First-principles data

| Crystal | Space group | Method | Remark | Formation energy from the elements [eV/atom] |
|---|---|---|---|---|
| orthorhombic Au2Cu | Pnma | DFT-r2SCAN | doubtful: it includes the strain energy of another functional's geometry | 0.0 |
| tetragonal Mg2Zn2SSeTe2 | P-4 | DFT-HSE06 | - | -1.0 |